First-principles data

| compound | system | theory | d(Cl–Si) of the new bond in the product [Å] |
|---|---|---|---|
| α-cristobalite SiO2(101) with 4.9 F per nm² | ligand transfer F* + GaCl3 → Cl* + GaFCl2, which hands Cl to a top Si atom (originally bonded to 3 O and 1 F), 1.63 nm² cell | r²SCAN+rVV10 | 2.01 |